## RuTlCsO4 (I-4, #82)
r2SCAN+rVV10 results
Cs 5p PDOS per atom integrated over occupied states: 5.9
centroid of the occupied Cs 5p PDOS (E_VBM = 0): -8.32 eV
Tl 6s PDOS per atom integrated over occupied states: 1.8
centroid of the occupied Tl 6s PDOS (E_VBM = 0): -4.21 eV
Tl 6p PDOS per atom integrated over occupied states: 0.5
centroid of the occupied Tl 6p PDOS (E_VBM = 0): -4.25 eV

## Al2Se2S (Imm2, #44)
HSE results
theoretical smallest direct band-gap energy E_g,dir: 3.17 eV
theoretical SOC-corrected band gap: 3.17 eV

## ordered Rb1.5Li1.5As (R-3m, #166)
r2SCAN+rVV10 results
electron effective mass m*: 0.22 m0

## InRhAu2 (I-4m2, #119)
r²SCAN results
Au 5d PDOS per atom integrated over occupied states: 9.6
DOS-weighted average of E − E_F over occupied Au 5d states: -4.80 eV
Rh 4d PDOS per atom integrated over occupied states: 8.6
DOS-weighted average of E − E_F over occupied Rh 4d states: -1.73 eV
In 5s PDOS per atom integrated over occupied states: 1.2
DOS-weighted average of E − E_F over occupied In 5s states: -6.51 eV

## NbHfCAs (P63mc, #186)
r²SCAN results
11 component of the elastic stiffness tensor in Voigt notation: 337 GPa
12 component of the elastic stiffness tensor in Voigt notation: 106 GPa
13 component of the elastic stiffness tensor in Voigt notation: 136 GPa
33 component of the elastic stiffness tensor in Voigt notation: 369 GPa
44 component of the elastic stiffness tensor in Voigt notation: 174 GPa

## Zr5Ru6In (Immm)
r²SCAN results
L* value: 76
color coordinate a*: 2
colour coordinate b*: -1
chroma (C*_ab): 3

## Mn2FeNbO6 (R3)
r2SCAN+U shifted to the HSE06 gap results
refractive index for 589 nm light polarised normal to the c axis: 2.52
refractive index along the c axis at 589 nm: 2.32

## Ni5Ti4Mg (P4/mmm, #123)
r²SCAN results
mean atoms-in-molecules (AIM) basin volume for Mg: 6.0 Å3
mean atoms-in-molecules (AIM) basin volume for Ti: 9.9 Å3
mean atoms-in-molecules (AIM) basin volume for Ni: 18.0 Å3

## LiGaC2O6 (R-3, #148)
r²SCAN results
mean atoms-in-molecules (AIM) basin volume for Li: 3.2 Å3
mean atoms-in-molecules (AIM) basin volume for Ga: 6.9 Å3
mean atoms-in-molecules (AIM) basin volume for C: 2.8 Å3
mean atoms-in-molecules (AIM) basin volume for O: 12.3 Å3

## Pb5P3O12I (P63/m, #176)
r2SCAN+SOC results
spin splitting of the valence band: 0.00 meV
valence-band spin-splitting coefficient α: 0.00 eV Å
conduction-band spin splitting: 0.00 meV
spin-splitting coefficient α for conduction electrons: 0.00 eV Å

## NbO2Br (Pnma)
r2SCAN+rVV10 results
minimum niobium–oxygen bond distance d_min: 1.80 Å
minimum niobium–bromine bond distance d_min: 2.76 Å

## Ag2Mg2La (I4/mmm, #139)
r²SCAN results
average Bader charge of La: 1.50 e
average Bader charge of Mg: 1.32 e
average Bader charge of Ag: -2.07 e